Computed values

FeRb2Se2O6 [R-3m], constrained to the K2FeSe2O6 lattice / hybrid DFT (HSE06) / largest spin moment on one atom: 3.685 μB
H4Hg2N2BrCl [Pmm2] / DFT (r2SCAN) / volume: 16.1 Å³ per atom
Al5Mn3 [Cmmm] / DFT-PBEsol / longest distance from Mn to its first shell of neighbours: 2.753 Å
lanthanum stannate pyrochlore, -3% [001] uniaxial strain, lateral dimensions fixed / PBE0 / calculated band gap: 5.31 eV; vs expt.: unstrained La2Sn2O7 (pyrochlore, Fd-3m): band gap 4.5 eV